First-principles data

According to r2SCAN+rVV10, the reaction Hf(tfac)* + Htfac(g) → Hf(tfac)2* + H* (on O) (tfac = trifluoroacetylacetonate) at a top Hf atom (originally bonded to 6 O) on bare (-111) surface of monoclinic HfO$_2$ (simulation cell with a 1.31 nm² cross-section parallel to the surface) (remark: not checked against measurements; a state may be metastable) has an energy change on ligand uptake of -2.37 eV. According to r2SCAN-D4//ωB97X-D3(BJ), the gas-phase dissociative ionization e⁻ + SiMeI2 → SiMeI + I⁺ + 2 e⁻ (remark: not checked against measurements) has a thermochemical reaction threshold ΔE(0 K) of 12.62 eV. At the HSE06 ΔSCF on r2SCAN+rVV10 geometries level, a Cl atom (bonded to Si; accepting an H bond from N) of intact adsorbed SiH2Cl2 on amorphous Si$_3$N$_4$ surface with 4.3 NH$_2$ and 4.3 NH groups per nm² (adsorbed at a surface density of 0.86 × 10¹⁴ per cm²) (remark: not checked against measurements; one small patch, and a learned potential made the glass; the surface is metastable, as it has a lower form) shows an E$_B$(Cl 2p3/2) − E$_B$(Cl 2p3/2, Cl bonded to Si in SiH$_2$Cl$_2$ gas) of -3.96 eV. At the optB88-vdW//rev-vdW-DF2 level, the reaction CCCC* → CCC* + C* on Mo(110) (remark: not checked against measurements) shows a reaction energy E$_{rxn}$, non-interacting separate adsorbates of -0.02 eV. At the scalar-relativistic ωB97M-V level, an isolated pair of neutral Ar and Cd atoms (lowest electronic state found, relative to the separate atoms) (remark: not checked against measurements) shows an interatomic potential at 2.2 Å of 2.059 eV, an interatomic potential at 2.4 Å of 1.140 eV, an interatomic potential at 2.6 Å of 0.633 eV, an interatomic potential at 2.8 Å of 0.345 eV, an interatomic potential at 3 Å of 0.180 eV and an interatomic potential at 3.25 Å of 0.071 eV. According to HSE06 on r2SCAN geometries, the extrinsic-type stacking fault on the (111) plane of cubic GaAs (gallium(III) arsenide) (F-43m) (image separation of 52 Å) (remark: a shift away from the gap comes only from the repetition; may be wrong, to judge by measurements) has a calculated BGN of 0.007 eV, a ΔE$_v$ relative to the perfect crystal of 0.018 eV and a conduction-band-edge shift with respect to the defect-free crystal, ΔE$_{CBM}$ of 0.011 eV. According to r2SCAN-D4 on a saddle from the learned potential OrbMol-v2, the gas-phase ligand exchange CoCp(CO)2 + AlH3 → CoH(CO)2 + AlH2Cp (remark: not checked against measurements; DFT didn't confirm this saddle) has a relative electronic energy of the singlet TS for step 1 of 2 (separated reactants taken as zero) of 23.8 kJ/mol. At the B3LYP-D4/C-PCM with no outer waters level, aqueous [Ce(C2O4)(H2O)6]⁺ (dodecahedral, doublet, ligand bound by 2 carboxyl O; ligand, in any protonation state: oxalate) shows a highest normal-mode frequency (harmonic) of 3840 cm-1. At the LDA level, polar Pca2₁ orthorhombic Hf$_{0.5}$Zr$_{0.5}$O$_2$ ((001) thin film, in-plane biaxial strain +3%, one Hf$_{16}$Zr$_{16}$O$_{64}$ quasirandom supercell, homogeneous ferroelectric switching along the polar/spacer layer-exchange path) (remark: not checked against measurements) shows a ferroelectric switching barrier of 14.4 meV per formula unit and a half the switched polarization along c of 46.6 μC cm⁻². At the ωB97M-V//ωB97X-D3(BJ) level, the gas-phase dissociation Ti(NMe2)2(OH)2⁻ → Ti(NMe2)2(OH)⁻ + OH (remark: not checked against measurements; a ground state's spin is unsure; spin-contaminated) shows a 0 K dissociation energy of 5.14 eV. According to G₀W₀@r2SCAN + r2SCAN relaxation energies, Bi incorporated on the Ga sublattice ($\mathrm{Bi_{Ga}}$) in monoclinic GaAl$_7$N$_8$ (Cm) (chemically ordered alloy) (remark: spin-orbit coupling matters here, and is left out; a charge may not be stable; the host's gap may be too narrow; not converged with the cell's size; not checked against measurements) has a (-2/-1) CTL above the VBM of 5.34 eV. At the r²SCAN level, an O atom (bonded to 4 In; 2.27 Å from the defect) at interstitial H (charge -1; as a hydroxyl; nearest metals Zn at 2.2 Å, Zn at 2.4 Å, In at 2.6 Å, In at 2.6 Å and In at 2.7 Å) in amorphous indium-zinc oxide (1:1 In:Zn) (remark: such values missed their lab check; a learned potential made the glass; metals trap two of the electrons, and in HSE06 such forms are almost never as stable as charge +1; includes a lasting rearrangement of the glass) shows a ¹⁷O quadrupolar coupling constant C_Q of -2.13 MHz and a quadrupole asymmetry parameter η of 0.39.